DFT results

HSE06+rVV10 on r²SCAN+rVV10 geometries run on one Rh atom on free-standing graphene with a 21.8° tilt boundary of pentagons and heptagons (remark: not checked against measurements) finished: permeation barrier across the sheet, referenced to the landing site = 6.08 eV
RPBE on r²SCAN+rVV10 geometries run on single tin adatom on suspended monolayer MoTe2 (1H polytype) without defects (remark: not checked against measurements; the top is a crossing of two electronic states; a trap on the path costs more to leave; assumes that the spin changes freely) finished: permeation barrier across the sheet, referenced to the landing site = 2.53 eV